Calculated properties

DFT-r2SCAN run on L12-ordered Fe₃Pt, (111) surface, 8.6 Å slab finished: density of states within about 0.2 eV of the Fermi energy = 1.164 states/eV per atom, spin polarisation near the Fermi level = -64.96 %, maximum atom-resolved spin moment = 3.187 Bohr magnetons
PBE0@PBE run on trigonal ordered Cd₀.₅Zn₀.₅S [P3m1], (11-20) surface, 5.9 Å slab finished: conduction band minimum below the vacuum level = 3.15 eV
DFT-PBE run on WC-type NbN [P-6m2], (11-20) surface, 4.4 Å film finished: density of states within about 0.2 eV of the Fermi energy = 0.863 states/eV per atom
DFT-PBE run on ScIn2GaO6 [P-6m2], (11-20) surface, 5.1 Å film finished: E_vac − E_VBM = 5.73 eV